First-principles data

Within r2SCAN+rVV10, CoCp2 adsorbed on bare Co(0001) (coverage 1.19 per nm², intact) (remark: partly dissociated, with a bond stretched by over 18%; at best metastable, as a reacted form is lower in r2SCAN+rVV10) is found to have a shortest interfacial Co–Co bond (adsorbate–surface) of 2.26 Å, a d_min(C_ads-Co_surf) of 2.21 Å, a d_min(H_ads-Co_surf) of 1.85 Å, a largest Co-C bond length change, adsorbed minus free molecule of 1.294 Å, a largest change in C–C bond distance upon adsorption of 0.040 Å and a largest C-H bond length change, adsorbed minus free molecule of 0.036 Å.